Computed values

Calculations on an ordered monolayer of the thiol C18H38S (R-SH → RS* + ½ H2, R = octadecyl) on bare WC(0001), ending in W with rev-vdW-DF2 (remark: this kind of calculation missed its lab check) yield a coverage Γ of lowest E per molecule (tested at 3.9, 4.55 and 5.47) of 3.90 molecules/nm².
With r2SCAN + T-matrix, we obtain for a P_{i} center in diamond-cubic Ge (space group Fd-3m) (q = +1) (remark: not checked against measurements) a frequency of the lowest phonon-scattering resonance, sharp or broad, determined from scattering phase shifts of 1.1 THz.
Calculations on a hydroxyl's O at an O vacancy holding two H (charge +2) in In-Zn-O in the amorphous phase (In:Zn at. ratio 1:3) with LAK on r2SCAN geometries (remark: such values missed their lab check; a learned potential made the glass) yield a mean abs(C_Q) of ¹⁷O over 7 sites of 5.71 MHz, a smallest absolute ¹⁷O quadrupole coupling constant C_Q among 7 sites of 4.33 MHz, a largest absolute ¹⁷O quadrupole coupling constant C_Q among 7 sites of 6.67 MHz and a 1σ width of the distribution of oxygen-17 quadrupolar coupling (C_Q) magnitudes over 7 sites of 0.89 MHz.
Calculations on the reaction SiH2(NEt2)2 → SiH2(NEt2)* + NEt2* (dissociative adsorption) on bare β-Si3N4(0001) (1.50 nm² cell) with rev-vdW-DF2//r2SCAN+rVV10 (remark: r2SCAN+rVV10 missed its lab check on barriers) yield an E_act (adsorbed reactants → TS) of 2.66 eV and a transition-state energy relative to the separated reactants of -1.04 eV.
With GGA-PBEsol, we obtain for InSb (space group F-43m) (fully relaxed (111)[1-10] shear deformation) (remark: not checked against measurements) an engineering shear strain at peak shear stress of 24.5 %.
With GGA-PBEsol, we obtain for the band of the Si-O stretch of O bonded to Hf and Si (mixed with the symmetric Hf-O stretch of O bonded to Hf and Si; motion of the slab's own bonds; the higher in wavenumber of 2 such; one mode per cell) at the reacting site before the step (O)2HfCl2* + H2O → (O)2HfCl(OH)* + HCl (earlier: HfCl4 binds at O-H and loses Cl as HCl, then the grafted group loses Cl as HCl to another O-H) on amorphous SiO2 with 4.1 OH per nm² (1.5 nm² cell) (remark: not checked against measurements; one small patch, and a learned potential made the glass) an infrared intensity per cell for polarization perpendicular to the surface of 380 km/mol.
Calculations on a Zn atom (bonded to 5 O; 3.99 Å from the defect) at an O vacancy (charge +2; the missing O was bonded to 4 Zn; nearest metals Zn at 2.0 Å, Zn at 2.1 Å, Zn at 2.1 Å, Zn at 2.3 Å and Ga at 3.3 Å) in amorphous In-Ga-Zn oxide (In:Ga:Zn = 5:1:6) with r²SCAN (remark: such values missed their lab check; a learned potential made the glass; the sign means little, as η is near 1) yield a zinc-67 quadrupolar coupling C_Q of -20.1 MHz and a quadrupolar asymmetry of 0.91.
With GGA-PBEsol, we obtain for the solute Zn on the (110) surface of Mo (space group Im-3m) (unreconstructed, with the step along [1-11], on the vicinal (5 4 -1) surface with terraces 11.5 Å wide, one Zn per 8.1 Å of step, with Zn in place of a top-layer Mo atom in the terrace's middle) (remark: converged only to about 0.04 eV) a ΔΦ relative to the clean surface of 0.00 eV.
Calculations on V_N defect in the interface region of a-Al2O3 on a-Si3N4 (a-Si3N4 side, 1.8 Å from interface 2, site with 3 Si nearest neighbors) with HSE06 (remark: one site in one model; this method missed its lab check) yield an isotropic Si-29 hyperfine coupling constant of the atom with the largest spin density, charge state 0 of -767.8 MHz.
Calculations on the band of the rock of CH3 bonded to C (mixed with the twist of CH2 bonded to C and Ga; bend of OH bonded to Ga and Hf; 4 modes per cell) at the reacting site after the step O-H* + GaEt3 → O-GaEt2* + C2H6 on hydroxylated m-HfO2(-111) with 2.3 terminal and 2.3 bridging OH groups per nm² (1.3 nm² surface cell) with GGA-PBEsol (remark: such values missed their lab check in r2SCAN+rVV10; the product may have lower forms) yield a harmonic vibrational frequency (intensity-weighted average) of 923 cm^-1.
With r²SCAN, we obtain for wurtzite CdSe (P63mc) with Cl on 6.25% of the Se sites (1.1×10²¹ cm⁻³) (periodic array of neutral dopants, at the undoped r2SCAN+rVV10 lattice, no spin-orbit coupling) (remark: the same calculation in HSE06 missed its lab check) a m_opt,∥c (undoped host, RBA, matched electron concentration) of 0.449 m_e and an optical effective mass perpendicular to the c axis (undoped host, rigid bands, same electron concentration) of 0.481 m_e.
Calculations on the etch step (*Si)SiI3 + I2(g) → *SiI + SiI4(g) (I2 breaking the last Si-Si back bond; once the site has reacted with 2 HI) on Si(111), with one H on each top Si atom (1.15 nm² cell) with HSE06-D3(BJ)//r2SCAN+rVV10 (remark: r2SCAN+rVV10 missed its lab check on barriers; a higher saddle may lie on the way; a lower path may exist; other bonds change too; the etchant has already bound at the start; the saddle may be that of another motion) yield an energy barrier measured from an intermediate state of 1.66 eV and a transition-state energy relative to the separated reactants of 0.53 eV.
With PBEsol on HSE06 geometries, we obtain for the Al_{Hf}–Ga_{Hf} complex in HfZrO4 (space group Pc) (polar orthorhombic phase, Hf and Zr in alternate (001) planes, charge -1, spin 1/2, about C1 symmetry, nucleus: Al with 6 O at 1.85 to 2.04 Å, part of the defect, 1.85 Å from the atom with the most spin) (remark: this charge is never the stable one; the isotropic part lacks core polarization) an isotropic component of the aluminum-27 hyperfine interaction of -25.6 MHz and an axial part b of the aluminum-27 hyperfine interaction (A∥ = A_iso + 2b) of 1.18 MHz.
Calculations on the reaction 1/4 [Al(N(CH3)2)3]2(g) + Cu(P(CH3)3)Cp(g) → Cu(s) + 1/2 Al(N(CH3)2)2Cp(g) + 1/2 CpH(g) + P(CH3)3(g) + 1/2 CH3NCH2(g) with ωB97M-V with measured sublimation enthalpies (remark: this method missed its lab check) yield a ΔrH(298 K) of 0.89 eV.
With r2SCAN+rVV10, we obtain for an isolated Sn adatom on Os(0001) (remark: this method missed its lab check on barriers) a hopping diffusion barrier E_hop along the lowest-barrier direction of 0.141 eV.
With PBEsol ΔSCF on r2SCAN+rVV10 geometries, we obtain for an O atom (bonded to H and C; donating an H bond to O) of intact adsorbed CF3COOH on bare anatase TiO2(101) (coverage 0.86 per nm²) (remark: not checked against measurements) an O 1s BE shift (ref. O bound to H and C in CF3COOH gas) of -2.32 eV.